DFT results

vdW-DF-cx predicts that NbNi2Zn (P4/mmm) has a density of states within about 0.2 eV of the Fermi level of 0.574 states/eV per atom and a mean Fermi velocity of 4.169 10⁵ m/s.